Computed values

AsMg₂PPt₅ [P4mm] by PET-OMat-S (machine-learned potential) → max. Γ phonon freq. (computed cell) 407.8 1/cm
KNb₂O₉Rb₂Ta [P3m1] by DFT-r2SCAN → max. Γ phonon freq. (computed cell) 875.2 1/cm, enthalpy of mixing ΔH_mix from the P3m1 end members Rb₂KNb₃O₉ and Rb₂KTa₃O₉ 2.629 meV atom⁻¹